Simulation summary

r2SCAN+U predicts that Co₂TeO₃ (space group C2/c, no. 15) (T = 300 K) has a lattice thermal conductivity κ_L in the a direction of 8.3 W m-1 K-1, a lattice thermal conductivity along the b axis of 2.9 W m-1 K-1 and a c-axis phonon thermal conductivity k_ph of 5.2 W m-1 K-1.
r2SCAN+rVV10 predicts that Sr2MnAs2 (space group Ibam) (at 300 K) has a κ_lat of 2.8 W m-1 K-1, a lattice thermal conductivity κ_pure of isotopically pure material of 2.8 W m-1 K-1, a lattice thermal conductivity including grain-boundary scattering (100 nm grains) of 2.1 W m-1 K-1, a lattice thermal diffusivity α_L of 1.9 mm²/s, a C_V/V of 1.48 MJ/(m³ K) and a specific-heat-weighted anharmonic phonon linewidth in percent of frequency of 1.5.